1. a-InGaZnO4 (6.9 OH/nm²), surface Ga atom (bonded to 5 O; 4.4 Å below the adsorbate-free surface's top heavy atom) beside reacted SiMe3Cl (split into C3H9Si (on O) and Cl (on In)), coverage = 0.86/nm2: PBEsol ΔSCF on r²SCAN+rVV10 geometries (remark: its lab check passed, but had no case like this; one small patch, and a learned potential made the glass; the surface is metastable, as it has a lower form; its calibration, in a metal, may not carry over; other products may be lower) core-level Ga 2p3/2 binding energy (from the vacuum level of the adsorbate-free surface, calibrated to one measured line) 1121.80 eV